First-principles data

dissociative electron attachment to gas-phase GeF4(NH3) producing GeF4⁻ and NH3 | ωB97M-V//ωB97X-D3(BJ) (remark: not checked against measurements) | thermodynamic threshold (T = 0 K) -0.78 eV
gas-phase dissociative ionization e⁻ + SiH2(NMe3) → SiH(NMe3) + H⁺ + 2 e⁻ | r2SCAN-D4//ωB97X-D3(BJ) (remark: not checked against measurements) | thermodynamic threshold (T = 0 K) 16.78 eV
gas-phase dissociative ionization e⁻ + Si(vinyl)Cl → Si(vinyl) + Cl⁺ + 2 e⁻ | r2SCAN-D4//ωB97X-D3(BJ) (remark: not checked against measurements) | thermodynamic threshold (T = 0 K) 17.46 eV
the gas-phase dissociative ionization e⁻ + AlH3(NCMe) → AlH3 + MeCN⁺ + 2 e⁻, NCMe: acetonitrile | ωB97M-V//ωB97X-D3(BJ) (remark: not checked against measurements) | thermodynamic threshold (T = 0 K) 12.72 eV
dissociative electron attachment to gas-phase AlH(SiH3) yielding Al(SiH3)⁻ + H | B2GP-PLYP-D3(BJ)//ωB97X-D3(BJ) (remark: not checked against measurements) | thermodynamic threshold (T = 0 K) 1.51 eV
gas-phase ion-pair formation e⁻ + Co(MeCp)H → CoH⁺ + MeCp⁻ + e⁻ | B2GP-PLYP-D3(BJ)//ωB97X-D3(BJ) (remark: not checked against measurements) | thermodynamic threshold (T = 0 K) 9.51 eV
gas-phase dissociative electron attachment e⁻ + TiCl2(OtBu) → TiCl(OtBu) + Cl⁻ | ωB97M-V//ωB97X-D3(BJ) (remark: not checked against measurements) | thermodynamic threshold (T = 0 K) 1.13 eV
gas-phase dissociative electron attachment e⁻ + MoCp(CO)(NO) → MoCp(CO)⁻ + NO | r2SCAN-D4//ωB97X-D3(BJ) (remark: not checked against measurements; a ground state's spin is unsure) | thermodynamic threshold (T = 0 K) 2.82 eV
the gas-phase dissociative ionization e⁻ + ZnH → Zn⁺ + H + 2 e⁻ | r2SCAN-D4//ωB97X-D3(BJ) (remark: not checked against measurements) | thermodynamic threshold (T = 0 K) 10.52 eV
the gas-phase dissociative ionization e⁻ + HfOI → HfO + I⁺ + 2 e⁻ | ωB97M-V//ωB97X-D3(BJ) (remark: not checked against measurements; includes a large, rough spin-orbit shift) | thermodynamic threshold (T = 0 K) 12.93 eV
gas-phase dissociative ionization e⁻ + VCl3(OEt) → VCl3 + OEt⁺ (rearranged) + 2 e⁻ | ωB97M-V//ωB97X-D3(BJ) (remark: not checked against measurements) | thermodynamic threshold (T = 0 K) 9.36 eV
dissociative electron attachment to gas-phase SbOCl2 yielding SbCl2⁻ + O | B2GP-PLYP-D3(BJ)//ωB97X-D3(BJ) (remark: not checked against measurements; a ground state's spin is unsure) | thermodynamic threshold (T = 0 K) 1.02 eV
gas-phase dissociative electron attachment e⁻ + 2-C4F6 → CF3CC⁻ + CF3, parent molecule: hexafluoro-2-butyne | r2SCAN-D4//ωB97X-D3(BJ) (remark: not checked against measurements) | thermodynamic threshold (T = 0 K) 1.16 eV
gas-phase ion-pair formation e⁻ + 4-MeOC6H4NH2 → C6H6NO⁺ (SMILES Nc1ccc([O])cc1) + CH3⁻ + e⁻, parent molecule: 4-methoxyaniline | ωB97M-V//ωB97X-D3(BJ) (remark: not checked against measurements) | thermodynamic threshold (T = 0 K) 9.41 eV
the gas-phase dissociative electron attachment e⁻ + C2F5CN → CF3CFCN⁻ + F, parent molecule: pentafluoropropionitrile | r2SCAN-D4//ωB97X-D3(BJ) (remark: not checked against measurements) | thermodynamic threshold (T = 0 K) 1.81 eV
gas-phase dissociative ionization e⁻ + tBuCl → CH3CCl(CH2)CH3 + H⁺ + 2 e⁻, parent molecule: tert-butyl chloride | ωB97M-V//ωB97X-D3(BJ) | thermodynamic threshold (T = 0 K) 17.76 eV
the gas-phase dissociative ionization e⁻ + InCpMe2 → InCpMe⁺ + CH3 + 2 e⁻ | r2SCAN-D4//ωB97X-D3(BJ) (remark: not checked against measurements) | thermodynamic threshold (T = 0 K) 8.21 eV
gas-phase dissociative ionization e⁻ + Co(NMe2) → Co⁺ + NMe2 + 2 e⁻ | r2SCAN-D4//ωB97X-D3(BJ) (remark: not checked against measurements; a ground state's spin is unsure) | thermodynamic threshold (T = 0 K) 10.26 eV
gas-phase dissociative electron attachment e⁻ + Si(O)MeF → SiOF + CH3⁻ | PBE0-D3(BJ)//ωB97X-D3(BJ) (remark: not checked against measurements) | thermodynamic threshold (T = 0 K) 3.76 eV
the gas-phase dissociative ionization e⁻ + PH(NH2) → PH + NH2⁺ + 2 e⁻ | r2SCAN-D4//ωB97X-D3(BJ) (remark: not checked against measurements; a structure keeps a stray imaginary mode) | thermodynamic threshold (T = 0 K) 14.26 eV
the gas-phase dissociative ionization e⁻ + AlCl2(OiPr) → AlCl(OiPr)⁺ (rearranged) + Cl + 2 e⁻ | ωB97M-V//ωB97X-D3(BJ) (remark: not checked against measurements) | thermodynamic threshold (T = 0 K) 12.06 eV
gas-phase dissociative ionization e⁻ + ZnMe(NCO) → Zn(NCO)⁺ + CH3 + 2 e⁻ | CCSD(T)//ωB97X-D3(BJ) (remark: not checked against measurements) | thermodynamic threshold (T = 0 K) 12.28 eV
gas-phase dissociative ionization e⁻ + GeH2(thf) → GeH(thf) + H⁺ + 2 e⁻, thf: tetrahydrofuran | r2SCAN-D4//ωB97X-D3(BJ) (remark: not checked against measurements) | thermodynamic threshold (T = 0 K) 16.54 eV
the gas-phase ion-pair formation e⁻ + BeF → Be⁺ + F⁻ + e⁻ | B2GP-PLYP-D3(BJ)//ωB97X-D3(BJ) (remark: not checked against measurements) | thermodynamic threshold (T = 0 K) 11.49 eV
gas-phase ion-pair formation e⁻ + SbMe2(NHMe) → SbMe2⁻ + NHMe⁺ (rearranged) + e⁻ | ωB97M-V//ωB97X-D3(BJ) (remark: not checked against measurements) | thermodynamic threshold (T = 0 K) 7.58 eV
NO⁻ + Co(CO)2(N2) fragmentation channel in DEA to gaseous Co(CO)2(NO)(N2) | ωB97M-V//ωB97X-D3(BJ) (remark: not checked against measurements; spin-contaminated) | thermodynamic threshold (T = 0 K) 1.53 eV
gas-phase dissociative electron attachment e⁻ + SnMeI3 → SnI3 + CH3⁻ | PBE0-D3(BJ)//ωB97X-D3(BJ) (remark: not checked against measurements) | thermodynamic threshold (T = 0 K) 2.59 eV
electron-impact dissociative attachment of GaH2Cl gas forming GaHCl and H⁻ | r2SCAN-D4//ωB97X-D3(BJ) (remark: not checked against measurements) | thermodynamic threshold (T = 0 K) 2.52 eV
gas-phase reaction e + Ru(CO)4(OH2) → CO⁺ + Ru(CO)3(OH2) + 2e | r2SCAN-D4//ωB97X-D3(BJ) (remark: not checked against measurements) | thermodynamic threshold (T = 0 K) 15.07 eV
gas-phase electron-impact dissociative ionization MoCl2I + e⁻ → I⁺ + MoCl2 + 2e⁻ | B2GP-PLYP-D3(BJ)//ωB97X-D3(BJ) (remark: not checked against measurements; includes a large, rough spin-orbit shift) | thermodynamic threshold (T = 0 K) 13.04 eV
gas-phase ion-pair formation e⁻ + GeMeBr2 → GeMeBr⁺ + Br⁻ + e⁻ | B2GP-PLYP-D3(BJ)//ωB97X-D3(BJ) (remark: not checked against measurements) | thermodynamic threshold (T = 0 K) 7.45 eV
gas-phase dissociative ionization e⁻ + ZrF4(NHMe2) → ZrF3(NHMe2)⁺ + F + 2 e⁻ | PBE0-D3(BJ)//ωB97X-D3(BJ) (remark: not checked against measurements) | thermodynamic threshold (T = 0 K) 12.24 eV